formula, symmetry, case, theory, remark, result
wolframite-type scandium orthoniobate, P2/c, "(110) surface, slab thickness = 7.3 Å", DFT (PBEsol), -, ionization potential 6.80 eV
Cu2VNbGe4, P4mm, "point defect Ta_V, 1 out of 4", DFT (PBEsol), -, density of states within about 0.4 eV of the Fermi level 0.311 states/eV per atom
BiSn2Au, R-3m, "(11-20) surface, slab thickness = 4.2 Å", PET-OMat-S (machine-learned potential), -, surface energy 0.34 J/m²
AlIn4P2As3, Cm, "(010) surface, slab thickness = 4.2 Å", PET-OMAD-S (machine-learned potential), -, surface energy 0.55 J/m²
PdMnS2, R-3m, -, N12, -, density of states within about 0.2 eV of the Fermi level 0.695 states/eV per atom; mean Fermi velocity 2.276 10⁵ m/s; spin polarisation near the Fermi level -12.34 %; largest spin moment on one atom 2.530 μB
PdPt5Te12, C2/m, "point defect Se_Te (site 1 of 4), 1 out of 24", vdW-DF3-opt2, -, density of states within about 0.4 eV of the Fermi level 0.390 states/eV per atom
CoRhTi4, P4/mmm, "neutral point defect V_Rh, 24-atom host supercell", hybrid DFT (HSE06), doubtful, net spin moment of the cell 1.602 μB
chalcopyrite cadmium tin diarsenide, I-42d, "point defect Te_As, 1 out of 20", r²SCAN+SOC, doubtful: it includes the strain energy of another functional's geometry, substitution energy 0.21 eV